{"compound": "Cu2CdSiS2Se2", "space_group": "Fmm2", "system": "Sb substituting for Se, 1 in 8", "method": "DFT-r2SCAN", "substitutional energy [eV]": 1.94}
{"compound": "Ti₂Ag", "space_group": "I4/mmm", "system": "gallium dopant on a titanium site (Ga_{Ti}), 1 in 18", "method": "DFT-PBEsol", "substitutional energy [eV]": -0.55}
{"compound": "rock salt NpSb", "system": "tin dopant on an antimony site (Sn_{Sb}), 1 in 16", "method": "DFT-r2SCAN", "remark": "doubtful: it includes the strain energy of another functional's geometry", "substitutional energy [eV]": 1.38}
{"compound": "infinite-layer CaCuO₂", "system": "cobalt dopant on a copper site (Co_{Cu}), 1 in 8", "method": "DFT-PBEsol", "substitutional energy [eV]": -0.13}
{"compound": "Pt₃In₈Ga", "space_group": "Pm3̄m", "system": "aluminum dopant on a platinum site (Al_{Pt}), 1 in 6", "method": "DFT-HSE06", "substitutional energy [eV]": 2.27}
{"compound": "Cu₂GeS₃", "space_group": "Imm2", "system": "bromine dopant on a sulfur site (Br_{S}) (next to 2 Cu and 2 Ge), 1 in 15", "method": "GAM", "remark": "doubtful: it includes the strain energy of another functional's geometry", "substitutional energy [eV]": 0.51}
{"compound": "Ce3TiSb5", "space_group": "P63/mcm", "system": "In substituting for Sb (8-fold site), 1 in 20", "method": "PET-OMat-S (machine-learned potential)", "substitutional energy [eV]": 0.94}
{"compound": "Ni₂In₃", "space_group": "P3̄m1", "system": "gold dopant on a nickel site (Au_{Ni}), 1 in 12", "method": "DFT-HSE06", "remark": "doubtful: it includes the strain energy of another functional's geometry", "substitutional energy [eV]": 0.23}
{"compound": "TaWCo₉Cu", "space_group": "R3m", "system": "zirconium dopant on a tantalum site (Zr_{Ta}), 1 in 4", "method": "DFT-PBEsol", "substitutional energy [eV]": 0.30}
{"compound": "Sc₄Al₃N₇", "space_group": "C2/m", "system": "germanium dopant on an aluminum site (Ge_{Al}) (site 1 of 2), 1 in 9", "method": "DFT-r2SCAN", "substitutional energy [eV]": 3.93}
{"compound": "B₃P₂Sb", "space_group": "P3m1", "system": "tellurium dopant on a phosphorus site (Te_{P}) (site 4 of 4), 1 in 16", "method": "SevenNet-l3i5 (machine-learned potential)", "substitutional energy [eV]": 1.49}
{"compound": "SrAuP", "space_group": "P2₁3", "system": "potassium dopant on a strontium site (K_{Sr}), 1 in 8", "method": "r2SCAN+rVV10", "remark": "doubtful: it includes the strain energy of another functional's geometry", "substitutional energy [eV]": 1.70}